Compound, Space group, Case, Functional, Result
half-Heusler ZrCoAs, -, -, DFT-r2SCAN, "single-axis rms displacement u_rms (Zr, 298 K) 0.059 Å; single-axis rms displacement u_rms (Co, 298 K) 0.064 Å; single-axis rms displacement u_rms (As, 298 K) 0.062 Å"
trigonal BaRhSbO6, P312, temperature: 300 K, DFT-r2SCAN, median group velocity vg of the heat carriers in the most thermally resistive direction 1.7 km s⁻¹; median lifetime of heat-carrying phonons along the direction of lowest thermal conductivity 12 ps